Calculated properties

Q: What does binary-encounter-Bethe (BEB) theory on G0W0 levels//ωB97X-D3(BJ) give for gaseous Ti(CF3)(OMe)3 (name: trimethoxo(trifluoromethyl)titanium) (remark: not checked against measurements)?
A: The total electron-impact ionization cross section at 12 eV is 0.372 Å², the total electron-impact ionization cross section at 15 eV is 1.89 Å², the total electron-impact ionization cross section at 20 eV is 6.13 Å², the total electron-impact ionization cross section at 30 eV is 13.3 Å², the total electron-impact ionization cross section at 50 eV is 20.2 Å² and the total electron-impact ionization cross section at 70 eV is 22.5 Å².

Q: What does RPBE//rev-vdW-DF2 give for the decomposition of surface-bound CH<sub>3</sub>CH<sub>2</sub>CHC to surface-bound CH<sub>3</sub>CHCHC and hydrogen adatom on Rh(100)?
A: The activation barrier from the adsorbed reactant is 0.60 eV.

Task: estimate the r2SCAN-D4/SMD//B3LYP-D4 result for the aqueous cleavage of the Si-O bond of Si(NH2)2(OH)-OSiH3 (a cluster model of silicon oxynitride) by water (helped by NH3) (3 further explicit waters, etchant at 1 mol/L, associative path) (remark: this method missed its lab check).
Answer: Gibbs energy of the product complex relative to the separated reactants (25 °C) 14.8 kJ/mol

Q: What does binary-encounter-Bethe (BEB) theory on G0W0 levels//ωB97X-D3(BJ) give for gaseous P(CF3) (name: (trifluoromethyl)phosphorus) (remark: this method missed its lab check)?
A: The peak total electron-impact ionization cross section is 8.14 Å².

Task: estimate the r2SCAN result for an O atom (bonded to 2 Ga and 1 Zn; 2.96 Å from the defect) at an O vacancy (charge 0; the missing O was bonded to 3 Ga; nearest metals Ga at 1.6 Å, Ga at 1.6 Å, Ga at 2.9 Å, Zn at 3.7 Å and Ga at 3.7 Å) in amorphous GaZnO_x (Ga/Zn = 5/1) (remark: such values missed their lab check; a learned potential made the glass).
Answer: quadrupole coupling C_Q of ¹⁷O 5.04 MHz and field-gradient asymmetry η 0.47

Task: estimate the r2SCAN with HSE06 band edges result for a Ta<sub>C</sub> center in Si<sub>2</sub>CN<sub>4</sub> (Aea2) (growth conditions Δμ_Ta = -3.38 eV and Δμ_C = 0 eV, measured from the elemental solids or gases) (remark: the host itself is unstable; the chemical potentials are unsure; not converged with the cell's size; not checked against measurements).
Answer: formation energy with Fermi level at valence band top (charge +2) 0.87 eV, formation energy with Fermi level at valence band top (charge +1) 1.67 eV, formation energy with Fermi level at valence band top (charge 0) 4.83 eV, formation energy with Fermi level at valence band top (charge -1) 8.09 eV, formation energy with Fermi level at valence band top (charge -2) 12.42 eV and formation energy with Fermi level in mid gap 4.56 eV

Q: What does r2SCAN+rVV10 on r2SCAN geometries give for cleavage on the (101) plane of NbAl3 (I4/mmm) (D022 structure, cut between atomic planes 0.87 Å apart, with Al outermost on both sides) (remark: not checked against measurements; r2SCAN probably overstates the clean faces' magnetism)?
A: The relaxed work of separation (both faces together, in the 1×1 cell) is 4.98 J/m², the rigid work of separation (both faces together, unrelaxed) is 5.08 J/m² and the peak traction (in rigid separation, estimated at r2SCAN's peak opening) is 29.3 GPa.

Task: estimate the r2SCAN+rVV10 result for the band of the C-C stretch of CH bonded to two C and Ru (mixed with the bend of CH bonded to two C and Ru; the highest in wavenumber of 4 such; one mode per cell) at the reacting site after the step C5H5* → C5H4* + H* (earlier: Cp is adsorbed alone) on uncovered (0001) face of ruthenium (computational cell 1.0 nm² in area) (remark: such values missed their lab check in r2SCAN+rVV10; the product may have lower forms).
Answer: harmonic wavenumber 1393 cm-1 and harmonic wavenumber with D in place of H 1323 cm-1

Q: What does LAK on r2SCAN geometries give for an In atom (bonded to 6 O; 2.64 Å from the defect) at an O vacancy (charge 0; the missing O was bonded to 2 In and 1 Ga; nearest metals In at 1.6 Å, Ga at 1.7 Å, In at 2.6 Å, In at 3.3 Å and In at 3.6 Å) in amorphous In-Ga oxide (In:Ga = 2:1) (remark: such values missed their lab check, which had only other elements; a learned potential made the glass)?
A: The quadrupole coupling C_Q of ¹¹⁵In is -315 MHz.

Q: What does r2SCAN give for an In atom (with a share of the trapped electrons; neighbours O at 2.08, 2.10, 2.14 and 2.25 Å; nearest metal In at 2.84 Å; 4.87 Å from the defect) at interstitial H (charge -1; as a hydroxyl; nearest metals In at 2.5 Å, In at 2.5 Å, Zn at 2.5 Å, In at 2.6 Å and In at 2.7 Å) in amorphous indium gallium zinc oxide with an atomic ratio of In:Ga:Zn = 5:1:3 (remark: not checked against measurements; a learned potential made the glass; it may ionize in a larger cell; metals trap two of the electrons, and in HSE06 such forms are almost never as stable as charge +1; includes a lasting rearrangement of the glass; without the cell's charged background, about 0.2 eV higher per unit of positive charge; with the core hole its sign may differ)?
A: The initial-state In 1s binding-energy shift (relative to its element's mean in the defect-free film) is -0.15 eV and the initial-state In 1s binding-energy shift (relative to the same atom without the defect) is 0.18 eV.

Task: estimate the HSE06 on r2SCAN geometries result for an In atom (neighbours O at 2.08, 2.13, 2.16, 2.17 and 2.19 Å; nearest metal Ga at 3.07 Å; 2.22 Å from the defect) at an O vacancy with one H 3.3 Å away (charge 0; as H on metal; the missing O was bonded to 1 In, 1 Ga and 1 Zn; the metals nearest to the vacant site are In at 1.7 Å, Zn at 2.1 Å, In at 2.2 Å, Ga at 3.4 Å and In at 3.5 Å) in amorphous indium gallium zinc oxide with an atomic ratio of In:Ga:Zn = 2:1:2 (remark: not checked against measurements; a learned potential made the glass; this method's Ga and In couplings were 30 to 70% too small in two measured radicals; the isotropic part lacks core polarization; this form is never the stable one in HSE06).
Answer: isotropic ¹¹⁵In hyperfine coupling 353 MHz, principal ¹¹⁵In hyperfine value (smallest in size) 326 MHz, principal ¹¹⁵In hyperfine value (middle in size) 328 MHz and principal ¹¹⁵In hyperfine value (largest in size) 404 MHz

Q: What does ωB97M-V/SMD//B3LYP-D4 give for the second transition state in the aqueous cleavage of the Si-H bond of Si(SiH3)3-H (a cluster model of silicon) by OH⁻ (2 further explicit waters, etchant at 1 mol/L, associative path; at this point: Si-H breaks)?
A: The Si-H Wiberg bond order (bond to the leaving group) is 0.14, the intrinsic atomic orbital charge on the central Si is 0.53 e and the intrinsic atomic orbital charge on the leaving H is -0.43 e.

Task: estimate the rev-vdW-DF2 result for H adatom on Al-terminated Al<sub>3</sub>Ta(110) at an Al precoverage of 17.2 nm⁻² (slab area 1.4 × 10⁻¹⁴ cm² per cell).
Answer: shortest bond from adsorbate H to surface Al 1.79 Å

Task: estimate the r2SCAN+rVV10 result for the reaction N-H* + Nb(OEt)5 → N-Nb(OEt)4* + EtOH (first ligand exchange) on (0001)-oriented beta-Si<sub>3</sub>N<sub>4</sub> with surface concentrations of 6.0 NH<sub>2</sub>/nm2 and 6.0 NH/nm2 (simulation box cross-sectional area: 1.50 nm2).
Answer: zero-point correction to the activation barrier (from the adsorbed state) -0.12 eV, zero-point correction to the transition-state energy (relative to the separated reactants) -0.10 eV, zero-point correction to the adsorption energy before reaction 0.02 eV and zero-point correction to the reaction energy (from the separated reactants to the separated products) -0.03 eV

Q: What does scalar-relativistic ωB97M-V give for an isolated Lu⁰–Hg⁰ atom pair (state: lowest found, energy reference: free atoms) (remark: not checked against measurements)?
A: The interaction energy (1 Å apart) is 308.0 eV, the interaction energy (1.1 Å apart) is 194.2 eV, the interaction energy (1.2 Å apart) is 125.3 eV, the interaction energy (1.3 Å apart) is 82.31 eV, the interaction energy (1.4 Å apart) is 54.88 eV and the interaction energy (1.5 Å apart) is 37.05 eV.

Q: What does optB88-vdW//rev-vdW-DF2 give for Al–ligand bond cleavage in Al(CH<sub>3</sub>CH(CH<sub>2</sub>)CH<sub>3</sub>)2* yielding Al(CH<sub>3</sub>CH(CH<sub>2</sub>)CH<sub>3</sub>)* and CH<sub>3</sub>CH(CH<sub>2</sub>)CH<sub>3</sub>* on the Al/Ru-terminated RuAl(110) slab (remark: the same calculation in rev-vdW-DF2 missed its lab check)?
A: The activation barrier from the adsorbed reactant is 0.14 eV.

Q: What does HSE06 ΔSCF give for an O atom (bonded to 3 Al at 1.78 to 1.89 Å; 3.2 Å from the defect's centre; 2.8 Å into the amorphous Al2O3 from the interface at the Si face (0001) of 4H-SiC) at an O vacancy (charge 0; 2.9 Å into the amorphous Al2O3 from the interface at the Si face (0001) of 4H-SiC) in a stack of Al2O3 on 4H-SiC(0001) (remark: atoms' shifts narrowly missed their lab check; one small model of the interface)?
A: The core-level O 1s binding-energy shift (relative to the mean line inside the amorphous Al2O3 without the defect) is -0.85 eV.

Task: estimate the DD-PBE0 on HSE06 geometries result for C on Si's site next to Zr on Si's site in α-quartz SiO2 (P3221) (charge -1, spin 1/2, about C1 symmetry, nucleus: O with 1 C at 1.37 Å and 1 Si at 1.62 Å, 1.37 Å from the atom with the most spin) (remark: a lower, rearranged state exists).
Answer: isotropic ¹⁷O hyperfine coupling a -5.83 MHz, axial ¹⁷O hyperfine coupling b (A∥ = a + 2b) -15.3 MHz, quadrupole coupling eQVzz/h of ¹⁷O -8.68 MHz and net spin on the atom (in its Voronoi cell) 0.075 electrons

Task: estimate the r2SCAN result for ZnS (P63mc) (wurtzite structure).
Answer: Bader charge of S (on the site beside 4 Zn) -0.95 e and Bader charge of Zn (on the site beside 4 S) 0.95 e

Task: estimate the HSE06 on r2SCAN geometries result for an H atom (neighbours In at 1.86 Å (which has 4 O), In at 2.06 Å (5 O), In at 2.33 Å (5 O); nearest O at 2.53 and 2.63 Å) at an O vacancy holding one H (charge +1; as H on metal; the missing O was bonded to 3 In; nearest metals In at 2.0 Å, In at 2.0 Å, In at 2.2 Å, Zn at 3.3 Å and In at 3.6 Å) in amorphous InZnO_x (In/Zn = 5/1) (remark: such values missed their lab check, which had only other elements; a learned potential made the glass).
Answer: quadrupole coupling C_Q of ²H 0.056 MHz and field-gradient asymmetry η 0.28

Q: What does r2SCAN on r2SCAN+rVV10 geometries give for a Ti atom (bonded to 4 O, and to 2 Ni of the surface) of intact adsorbed Ti(OMe)4 on pristine NiSi(010) in the Pnma setting with b as the smallest lattice parameter (coverage 0.89 × 10¹⁴ cm⁻²) (remark: the thin slab distorts; the surface is metastable, as it has a lower form; partly dissociated, with a bond stretched by over 18%)?
A: The Bader charge of Ti (ground state) is 1.88 e, the Bader charge of Ti (with the core hole, counting its charge) is 1.51 e and the adsorbate's gain of Bader electrons with the core hole (which overstates the charge transfer) is 1.25.

Task: estimate the r2SCAN on HSE06 geometries result for Y on Hf's site next to interstitial H in HfO2 (Pca21) (charge -1, spin 1/2, about C1 symmetry, nucleus: Y with 7 O at 2.19 to 2.36 Å and 1 H at 2.39 Å, part of the defect, 2.39 Å from the atom with the most spin) (remark: this charge is never the stable one; the electron may be partly the host's own).
Answer: net spin on the atom (in its Voronoi cell) -0.004 electrons

Task: estimate the harmonic transition-state theory on optB88-vdW//rev-vdW-DF2 result for CuCl* → Cu* + Cl* on θ-CuAl<sub>2</sub>(001) (Al-terminated) with 5.5 Cu/nm² preadsorbed (slab area 1.46 × 10⁻¹⁴ cm² per cell) (remark: the same calculation in rev-vdW-DF2 missed its lab check on clean surfaces' barriers; an adsorbed state may be short-lived; the layer has a lower arrangement that the search missed; the surface itself rearranges; the layer rearranges into a lower form than its reference; a lower path, on which other bonds change too, may exist).
Answer: log10 of the forward rate constant in s⁻¹ (200 °C) 10.1, log10 of the forward rate constant in s⁻¹ (300 °C) 10.5 and log10 of the forward rate constant in s⁻¹ (400 °C) 10.8

Q: What does r2SCAN on r2SCAN+rVV10 geometries give for a Hf atom (bonded to 4 I, and to 2 O of the surface) of intact adsorbed HfI4 on (-111)-oriented monoclinic ZrO<sub>2</sub> after surface hydroxylation (4.5 × 10¹⁴ OH/cm² in bridging sites) (coverage 0.75 × 10¹⁴ cm⁻²) (remark: a bond of the surface opens)?
A: The Bader charge of Hf (ground state) is 2.27 e, the Bader charge of Hf (with the core hole, counting its charge) is 2.12 e and the adsorbate's gain of Bader electrons with the core hole (which overstates the charge transfer) is 0.33.